Calculated properties

Within HSE06, the W-vacancy pair (W_Hf–Vac_O) in monoclinic HfO₂ (charge -2, spin 1, on the O site with 3 Hf at a mean 2.08 Å, about C1 symmetry, nucleus: Hf with 6 O at 2.06 to 2.38 Å and 1 W at 2.75 Å, 2.75 Å from the atom with the most spin) (remark: hardly checked against measurements for such a metal; the ground state is unsure; the isotropic part lacks core polarization) is found to have a principal component of A(¹⁷⁷Hf) with the smallest absolute value of -22.1 MHz, a ¹⁷⁷Hf A-tensor eigenvalue of intermediate magnitude of -23.5 MHz and a ¹⁷⁷Hf A-tensor eigenvalue of largest magnitude of -25.2 MHz.